DFT results

crystal, case, functional, remark, result
Al in place of one Ti atom 0.6 Å below the Si/Ti-terminated C54-TiSi2(131) surface, axes a < b < c, RPBE on rescaled rev-vdW-DF2 geometries, the same calculation in rev-vdW-DF2 missed its lab check on pure metals, energy to replace one titanium atom with aluminum using the elemental solids as reservoirs 1.99 eV; energy change on moving the impurity to this site from an equivalent site 4.6 Å below the surface -0.59 eV
Si-terminated tetragonal MoSi2(112) surface with one Si atom at 0.5 Å depth replaced by O, optimized geometry has O off its nominal site, BEEF-vdW on rescaled rev-vdW-DF2 geometries, the same calculation in rev-vdW-DF2 missed its lab check on pure metals, "O-for-Si substitutional energy with μ(O) = E(H2O, gas) − E(H2, gas) and μ(Si) = E(solid Si) per atom 0.37 eV; energy change on moving the impurity to this site from an equivalent site 4.4 Å below the surface -3.29 eV"
substitutional As at the W site 5.1 Å below the Si-terminated (112) surface of tetragonal WSi2, -, BEEF-vdW on rescaled rev-vdW-DF2 geometries, the same calculation in rev-vdW-DF2 missed its lab check on pure metals, "As-on-W defect formation energy E_f (chemical potentials: gas-phase AsH3 − 3/2 H2 for As, elemental solid for W) 3.70 eV"
substitutional Mg atom in the top layer of Rh(110), -, rev-vdW-DF2, this method missed its lab check on pure metals, energy to replace one rhodium atom with magnesium using the elemental solids as reservoirs -1.92 eV; energy change on moving the impurity to this site from an equivalent site 5.2 Å below the surface -1.13 eV
Ir_Cu in a-Cu50Ta50, averaged over the different sites, RPBE on r2SCAN geometries, not checked against measurements; a learned potential made the glass; only 2 sites gave a value, substitution energy relative to bulk Ir and bulk Cu -1.29 eV
"In-doped Ru(0001) (one substitutional dopant, site 4.2 Å below the surface)", -, BEEF-vdW on rescaled rev-vdW-DF2 geometries, the same calculation in rev-vdW-DF2 missed its lab check on pure metals, "In-on-Ru defect formation energy E_f (chemical potentials: gas-phase InH3 − 3/2 H2 for In, elemental solid for Ru) -0.98 eV"
F in place of one Mo atom 4.0 Å below the stepped Mo(321) surface, F relaxes off the site, RPBE on rescaled rev-vdW-DF2 geometries, the same calculation in rev-vdW-DF2 missed its lab check on pure metals, "energy to replace one molybdenum atom with fluorine, referred to gaseous HF less half a molecule of H2 and to solid molybdenum 4.05 eV"
"Sn-doped W(100) (one substitutional dopant, site 4.6 Å below the surface)", -, BEEF-vdW on rescaled rev-vdW-DF2 geometries, the same calculation in rev-vdW-DF2 missed its lab check on pure metals, "impurity formation energy E_form for Sn in place of W, relative to the elemental solids α-Sn and W 2.24 eV"
Cu substituting for one Nb atom at a depth of 3.3 Å in Si-terminated NbSi2(10-12), -, rev-vdW-DF2, this method missed its lab check on pure metals, energy to replace one niobium atom with copper using the elemental solids as reservoirs 2.74 eV; energy change on moving the impurity to this site from an equivalent site 4.1 Å below the surface -0.57 eV
Al in place of one Si atom 3.8 Å below the Co/Si-terminated CoSi2(110) surface, -, rev-vdW-DF2, this method missed its lab check on pure metals, energy to replace one silicon atom with aluminum using the elemental solids as reservoirs 0.03 eV
Mg in place of one Al atom 2.2 Å below the Al/Ir-terminated IrAl(110) surface, -, BEEF-vdW on rescaled rev-vdW-DF2 geometries, the same calculation in rev-vdW-DF2 missed its lab check on pure metals, energy to replace one aluminum atom with magnesium using the elemental solids as reservoirs 1.03 eV; energy change on moving the impurity to this site from an equivalent site 4.4 Å below the surface 0.26 eV
Zn in place of one Ir atom in the top plane of the Ir(111) surface, -, r2SCAN+rVV10 on rescaled rev-vdW-DF2 geometries, the same calculation in rev-vdW-DF2 missed its lab check on pure metals, energy to replace one iridium atom with zinc using the elemental solids as reservoirs -0.82 eV; energy change on moving the impurity to this site from an equivalent site 4.4 Å below the surface -0.88 eV
Al-terminated RuAl(100) surface with one Al atom at 5.8 Å depth replaced by Br, -, BEEF-vdW on rescaled rev-vdW-DF2 geometries, the same calculation in rev-vdW-DF2 missed its lab check on pure metals, "energy to replace one aluminum atom with bromine, referred to gaseous HBr less half a molecule of H2 and to solid aluminum 4.76 eV"
silver replacing one silicon atom in the topmost atomic plane of the cobalt/silicon-terminated (100) surface of CoSi, -, rev-vdW-DF2, this method missed its lab check on pure metals; the clean slab may be magnetic, energy to replace one silicon atom with silver using the elemental solids as reservoirs 1.84 eV